Computed values

## (-111)-oriented monoclinic HfO₂ with a bare surface, band of the skeletal bend at Hf bonded to three Cl and two O (mixed with the antisymmetric Hf-O stretch of O bonded to four Hf; antisymmetric Hf-O stretch of O bonded to three Hf; the lower in wavenumber of 2 such; one mode per cell) at the reacting site after the step HfCl4 → HfCl3* + Cl*, in-plane cell area of 1.3 nm²
r²SCAN+rVV10 results
remark: not checked against measurements; the product may have lower forms; less sure, as it couples to atoms that were held
IR intensity per cell with the field normal to the surface: 0.8 km/mol

## gas-phase reaction SnMe3F → SnMe2F + Me
a collision-limit estimate on PBE0-D3(BJ) results
remark: not checked against measurements
log10 of the upper-bound first-order rate constant (s⁻¹) in the high-pressure limit at 200 °C: -12.6
log10 of the upper-bound first-order rate constant (s⁻¹) in the high-pressure limit at 300 °C: -7.2
log10 of the upper-bound first-order rate constant (s⁻¹) in the high-pressure limit at 400 °C: -3.3

## one oxygen atom introduced into the amorphous Ru₃₇Ta₃₇N₂₆ structure, in one cell, at the most stable site, with nearby atoms Ta 1.98, Ta 2.03, Ta 2.03, Ru 2.13 Å away, without zero-point energy
DFT-r2SCAN results
remark: not checked against measurements; a learned potential made the glass
dissolution energy per atom from gaseous triplet O₂ at the most stable site: -2.99 eV

## Si(100)-(2×1):H,NH₂ (one of each per dimer, NH₂ at the same end of every dimer in a row), band of the bend of NH bonded to Mo and Si (the lower in wavenumber of 2 such; one mode per cell) at the reacting site after the step N-H* + MoO2Cl2 → N-MoO2Cl* + HCl, in-plane cell area of 1.2 nm²
r²SCAN+rVV10 results
remark: the product may have lower forms
harmonic wavenumber: 729 1/cm
harmonic wavenumber after deuteration (H → D): 540 1/cm

## one HCl molecule on free-standing pristine hexagonal bilayer SiO2, in its well within the opening
HSE06-D3(BJ) on r²SCAN+rVV10 geometries results
theoretical HOMO–LUMO gap at the Γ point in a periodic sheet of 84 atoms: 7.34 eV

## Si-O bond breaking by acid hydrolysis (H₃O⁺, aqueous) in the Si(CH₃)(OH)₂-OSi(OH)₃ cluster model of a low-dielectric-constant organosilicate, explicit solvation by 3 further H2O, 1 mol dm⁻³ etchant, by an associative mechanism
r²SCAN-D4/SMD//B3LYP-D4 results
remark: this method missed its lab check; probably too high, as the hydronium must stay beside the bond
free energy of the pre-reaction complex with respect to the isolated reactants at 25 °C: 17.3 kJ mol⁻¹
Gibbs energy of activation for TS1 measured from the separated reactants (Si-O formation and H transfer, 25 °C): 85.4 kJ mol⁻¹
Gibbs energy of the addition intermediate at 25 °C measured from the isolated reactants: 87.4 kJ mol⁻¹
ΔG(TS2, Si–O cleavage + H transfer) vs. separated reactants at 25 °C: 97.1 kJ mol⁻¹
relative Gibbs energy of the post-reaction complex (25 °C, separated reactants as zero): 38.9 kJ mol⁻¹

## an adatom of H on free-standing monolayer PdSe2 (pentagonal)
DFT-HSE06 results
remark: a hybrid suits the metal reservoir poorly; not checked against measurements
ΔH_f(q = 0) vs H₂ gas: 1.09 eV

## single In dopant replacing a host atom 5.4 Å under the Cu(100) surface
r²SCAN+rVV10 on rescaled rev-vdW-DF2 geometries results
remark: the same calculation in rev-vdW-DF2 missed its lab check on pure metals
substitution energy of In for Cu (In referenced to gas-phase InH₃ minus 3/2 H₂, Cu to solid Cu): -1.69 eV

## Rb-Cd-Tl compound Rb₅Cd₂Tl₁₁ [Amm2], r2SCAN-relaxed structure, a < c < b
HSE06 + Boltzmann transport with a constant mean free path results
remark: the same calculation in r2SCAN missed its lab check; it may really have a gap in this method; may not be converged; so anisotropic that a polycrystal's value can lie far from the mean; numerically unsure, as it hardly conducts in one direction
normal Hall coefficient at 295 K (low field along a, negative for n-type conduction): 98.8 ×10⁻¹⁰ m³/C
low-field Hall coefficient R_0 for H ∥ b at T = 295 K: 53.4 ×10⁻¹⁰ m³/C
ordinary Hall coefficient R_0 in the low-field limit (T = 295 K, H ∥ c, negative for electrons): 73.4 ×10⁻¹⁰ m³/C
ordinary Hall coefficient R_0 in the weak-field limit at 295 K, averaged over directions (negative for electron-like carriers): 75.2 ×10⁻¹⁰ m³/C

## pristine Ru(0001) slab, band of the rock of CH3 bonded to Ru and Si (mixed with the rock of CH3 bonded to Si; the highest in wavenumber of 3 such; one mode per cell) at the reacting site before the step Cl* + SiMe3* → SiMe3Cl (earlier: SiMe3Cl dissociates at its bond to Cl), in-plane cell area of 1.0 nm²
rev-vdW-DF2 results
remark: not checked against measurements
IR intensity per cell with the field normal to the surface: 33 km/mol

## gas-phase dissociative electron attachment e⁻ + SnCl3(dmae) → SnCl2(dmae)⁻ + Cl, dmae: 2-dimethylaminoethoxo
r²SCAN-D4//ωB97X-D3(BJ) results
remark: not checked against measurements
thermochemical onset at 0 K: 0.62 eV

## reaction CN* → C* + N* on N/Ti-terminated TiN(100)
harmonic transition-state theory on optB88-vdW//rev-vdW-DF2 results
remark: the same calculation in rev-vdW-DF2 missed its lab check on barriers; a much lower path may exist
log10 of the rate constant of the forward reaction in s⁻¹ at 200 °C: -25.3
log10 of the rate constant of the forward reaction in s⁻¹ at 300 °C: -18.7
log10 of the rate constant of the forward reaction in s⁻¹ at 400 °C: -14.2
base-10 logarithm of the per-site reverse rate constant in s⁻¹ at 300 °C and unit coverages: 6.8

## GaN (wurtzite), In content 33.3% of cation sites, Ga₃₂In₁₆N₄₈ SQS (one configuration), (0001) film strained biaxially by 0%, homogeneous +P to -P or reverse switching through the layered hexagonal structure
r²SCAN+rVV10 results
remark: this method missed its lab check; real films switch at far lower fields
intrinsic coercive field from the maximum slope of the switching path, forward: 40.9 MV/cm
ideal coercive field from the steepest point of the switching energy profile, backward: 41.5 MV/cm

## B segregated at the Σ7 (321)[-111] symmetric tilt grain boundary in fcc Ir, 1 solute atom per 0.83 nm²
DFT-r2SCAN results
remark: not checked against measurements
E_seg^FS of an interstitial solute from bulk Ir, solute kept at its as-cleaved position (negative = bound): -1.72 eV

## monoclinic zirconium oxide, Si-vacancy pair (Si_Zr–V_O), charge +2, on the O site with 4 Zr at 2.15 to 2.27 Å and the O site with 3 Zr at 2.05 to 2.16 Å, atom: Si with 4 O at 1.66 to 1.70 Å, part of the defect
PBEsol ΔSCF on r²SCAN geometries results
remark: such values missed their lab check; the frozen core may make Si's shifts 10 to 20% too large
Si 2p core-level binding energy shift relative to substitutional Si on the Zr site in charge state 0: 0.20 eV

## one Mg atom on free-standing graphene with a divacancy whose 4 rim atoms are replaced by N
RPBE on r²SCAN+rVV10 geometries results
remark: the same calculation in r2SCAN+rVV10 missed its lab check
binding energy at the most stable site, relative to the free atom (positive = bound): 4.76 eV
energy at the most stable site relative to an adatom on the pristine sheet: -4.81 eV